* free-standing (111) slab of monoclinic (P21/c) HfO₂ with 5 cation layers, 3 H₂O(ads) per side per cell, cell area 49 Å²: r²SCAN+rVV10 (remark: not checked against measurements; sensitive to the arrangement of H) size of the vacuum-level shift from one face to the other 0.00 eV, ionisation energy minus that of the adsorbate-free film (taken from the bulk valence band edge, mean of both sides) -0.69 eV
* free-standing ZrO₂ slab (parent phase: polar orthorhombic Pca21, orientation: (110), cation layers: 8), polarization along c, HF adsorbed on both sides, 3 per side per 37 Å² surface cell: r²SCAN on r²SCAN+rVV10 geometries (remark: not checked against measurements; sensitive to the arrangement of H) size of the vacuum-level shift from one face to the other 0.00 eV
* a free-standing (-101) film of 8 cation layers cut from monoclinic (P21/c) Hf0.5Zr0.5O2, Hf and Zr in alternate planes, with 3 HF taken up on each face per 35 Å² cell: LDA on r²SCAN+rVV10 geometries (remark: not checked against measurements; sensitive to the arrangement of H) size of the vacuum-level shift from one face to the other 0.00 eV